| formula | system | functional | remark | pre-reactive complex energy relative to the separated reactants (free molecule and empty glass) [eV] |
|---|---|---|---|---|
| Si27C18O45H54 model of organosilicate glass (SiCOH) with a methyl-to-silicon ratio of 2:3 | reaction Si-CH3 + HBr → Si-Br + CH4 of one molecule with one Si-CH3 bond, for one representative 1.84 Å Si–C bond, attacked Si coordinated by 3 O and 1 C, leaving C by 3 H and 1 Si, at 110°, 112° and 112° to the breaking bond | r²SCAN+rVV10 | not checked against measurements; the glass is a bond-switching model | -0.39 |